Computed values

At the r²SCAN level, an In atom (neighbours O at 2.07, 2.10, 2.11, 2.16 and 2.17 Å; nearest metal Zn at 3.01 Å; 4.92 Å from the defect) at an O vacancy (charge +1; the missing O was bonded to 2 In and 1 Ga; nearest metals Ga at 1.7 Å, In at 1.9 Å, In at 2.4 Å, Zn at 3.2 Å and Zn at 3.3 Å) in a-InGaZnO<sub>4</sub> (cooling rate 3 K/ps) (remark: not checked against measurements; a learned potential made the glass; this method's Ga and In couplings were 30 to 70% too small in two measured radicals; the isotropic part lacks core polarization; this form is never the stable one in HSE06) shows an isotropic ¹¹⁵In hyperfine coupling of 41.5 MHz, a principal ¹¹⁵In hyperfine value (smallest in size) of 36.7 MHz, a principal ¹¹⁵In hyperfine value (middle in size) of 37.8 MHz and a principal ¹¹⁵In hyperfine value (largest in size) of 50.0 MHz.